Calculated properties

Crystal & Symmetry & Method & Calculated direct gap Eg,dir [eV] \\
\hline
KNaPH & P3m1 & DFT (LDA) & 1.207 \\